3R-silver gallium oxide, uniaxial [11-20] strain of -1%
functional: QSGW
calculated energy gap: 2.84 eV
experimental value: unstrained AgGaO2 (α, delafossite, R-3m): band gap = 2.38 eV

GeHgS<sub>2</sub> (P-3m1)
functional: DFT-r2SCAN
remark: doubtful
calculated energy gap: 0.00 eV